Calculated properties

According to DFT-LDA, the point defect V_Zr⁰ in HfZrFe4 (F-43m, #216) (24-atom supercell, referenced to the pure elements) (remark: doubtful: it includes the strain energy of another functional's geometry) has a formation energy E_f of 4.08 eV.
At the r²SCAN+D3(BJ)-ATM+SOC level, a neutral Hf vacancy in HfPd2In (P4/mmm) (32-atom cell, from the pure elements) (remark: doubtful: it includes the strain energy of another functional's geometry) shows a formation energy E_f of 2.80 eV.
At the PET-OMat-S (machine-learned potential) level, the point defect Ga_Al⁰ (site 3 of 4) in GaAl7N8 (Fmm2, #42) (64-atom supercell, referenced to the pure elements) shows a formation energy E_f of 2.32 eV.
According to HSE06 hybrid DFT, the point defect V_Au⁰ in Y4Rh3Au (P4/mmm, #123) (32-atom supercell, referenced to the pure elements) (remark: doubtful: it includes the strain energy of another functional's geometry) has a formation energy E_f of 1.90 eV.
At the SevenNet-l3i5 (machine-learned potential) level, a neutral vanadium-on-Ta antisite defect in TaVMn (Imma, #74) (36-atom supercell, referenced to the pure elements) shows a formation energy E_f of 0.60 eV.
At the HSE06 hybrid DFT level, the point defect Te_S⁰ in Cd3ZnSTe3 (Amm2, #38) (32-atom supercell, referenced to the pure elements) (remark: doubtful: it includes the strain energy of another functional's geometry) shows a formation energy E_f of -0.05 eV.
At the PBEsol+D3(BJ) level, the point defect V_Ba⁰ in Ba2CaMg3 (P4/mmm, #123) (24-atom supercell, referenced to the pure elements) (remark: doubtful: it includes the strain energy of another functional's geometry) shows a formation energy E_f of 2.00 eV.
At the r2SCAN meta-GGA level, the point defect V_Pt⁰ in Ca2PtPdSn4 (Amm2, #38) (32-atom supercell, referenced to the pure elements) shows a formation energy E_f of 2.13 eV.
At the r²SCAN+rVV10 level, the point defect V_Fe⁰ (site 1 of 5) in Fe14AlSi (P4/mmm, #123) (32-atom supercell, referenced to the pure elements) (remark: doubtful: it includes the strain energy of another functional's geometry) shows a formation energy E_f of 2.14 eV.
At the DFT (PBEsol) level, the point defect Fe_Pd⁰ (next to 4 Fe and 8 Pd) in FePd7 (I4/mmm, #139) (Fe-rich environment, 32 atoms per supercell) shows a formation energy E_f of -0.19 eV.
According to SevenNet-l3i5 (machine-learned potential), a neutral S vacancy in BaMgS2O8 (R-3) (48-atom cell, from the pure elements) has a formation energy E_f of 13.55 eV.
According to HSE06 hybrid DFT, the point defect V_Cd⁰ (next to 4 Se) in Mg2Cd2Se3Te (R3m, #160) (32-atom supercell, referenced to the pure elements) (remark: doubtful: it includes the strain energy of another functional's geometry) has a formation energy E_f of 4.15 eV.
According to DFT-LDA, the point defect Sn_Si⁰ (site 5 of 7) in Si7Ge4Sn3 (Cm, #8) (42-atom supercell, referenced to the pure elements) (remark: doubtful: it includes the strain energy of another functional's geometry) has a formation energy E_f of 0.12 eV.
According to r2SCAN meta-GGA, the point defect V_As⁰ in a sheet of arsenic telluride (As-rich environment, 35 atoms per supercell) (remark: doubtful: the cells may differ in a second way, such as a distortion that only some of them made, so their differences needn't come from the stated change) has a formation energy E_f of 1.04 eV.
At the r2SCAN meta-GGA level, a neutral Ga vacancy (site 1 of 4) in InGa4NAs4 (R3m) (40-atom cell, from the pure elements) (remark: doubtful) shows a formation energy E_f of 3.36 eV.
According to BEEF-vdW, the point defect N_i⁰ in TiIr2In (I4/mmm, #139) (32-atom supercell, referenced to the pure elements) (remark: doubtful: it includes the strain energy of another functional's geometry) has a formation energy E_f of 2.24 eV.
According to PET-MAD-S 1.6 (machine-learned potential), a neutral Ta vacancy (site 2 of 2) in Zr2Ta3C5 (I4/mmm) (50-atom cell, from the pure elements) has a formation energy E_f of 4.47 eV.
According to MACE-MPA-0 (machine-learned potential), a neutral Ti interstitial in Ti3SiO8 (Cm) (36-atom cell, from the pure elements) has a formation energy E_f of -0.51 eV.
According to DFT (PBEsol), a neutral Mn interstitial in KMnCl3 (P21/m) (30-atom cell, from the pure elements) (remark: not the ground state) has a formation energy E_f of 2.93 eV.
According to r2SCAN meta-GGA, the point defect Te_Ag⁰ in Cs5AgO2Te (P4/mmm, #123) (36-atom supercell, referenced to the pure elements) has a formation energy E_f of -0.70 eV.
According to OFR2, the point defect V_As⁰ in Al2PAs (C2/m, #12) (32-atom supercell, referenced to the pure elements) (remark: doubtful: it includes the strain energy of another functional's geometry) has a formation energy E_f of 1.52 eV.
At the DFT (PBEsol) level, the point defect Al_Y⁰ in Mg3Y3PdCuAl (P3, #143) (27-atom supercell, referenced to the pure elements) shows a formation energy E_f of 0.92 eV.
According to HSE06 hybrid DFT, the point defect V_Si⁰ (site 3 of 3) in La2Pd3InSi4 (P-4m2, #115) (30-atom supercell, referenced to the pure elements) (remark: doubtful: it includes the strain energy of another functional's geometry) has a formation energy E_f of 1.34 eV.
According to r2SCAN meta-GGA, the point defect V_Mg⁰ in K2Mg2Si2O7 (P-31m, #162) (39-atom supercell, referenced to the pure elements) has a formation energy E_f of 9.96 eV.
At the r2SCAN meta-GGA level, the point defect V_Sr⁰ in SrCa2YPt (P4/mmm, #123) (30-atom supercell, referenced to the pure elements) shows a formation energy E_f of 0.99 eV.
At the r²SCAN+D4 level, the point defect V_Ga⁰ (site 4 of 5) in In2Ga5P4As3 (Cm, #8) (28-atom supercell, referenced to the pure elements) shows a formation energy E_f of 4.43 eV.
According to r²SCAN+D3(BJ), a neutral Sb vacancy in SbVO4 (I41md) (24-atom cell, from the pure elements) has a formation energy E_f of 4.26 eV.
At the r2SCAN meta-GGA level, a neutral Ir interstitial in fcc Ir (Fm-3m) (27-atom cell, from the pure elements) shows a formation energy E_f of 11.34 eV.
At the MS0 level, the point defect Cu_i⁰ in GaAlSb2 (R3m, #160) (32-atom supercell, referenced to the pure elements) (remark: doubtful: it includes the strain energy of another functional's geometry) shows a formation energy E_f of 1.70 eV.
At the MACE-MPA-0 (machine-learned potential) level, the point defect Pt_Co⁰ (next to 2 Co, 6 Ni and 4 Pt) in Co3Pt2Ni3 (P-4m2, #115) (32-atom supercell, referenced to the pure elements) shows a formation energy E_f of 0.05 eV.
According to PET-OMat-S (machine-learned potential), a neutral Ga-on-V antisite in VMo3Ga2C2 (P3m1) (32-atom cell, from the pure elements) has a formation energy E_f of 2.86 eV.
At the DFT (PBEsol) level, a neutral O interstitial in Mg7In2 (P-31m) (27-atom cell, In-rich) shows a formation energy E_f of -4.53 eV.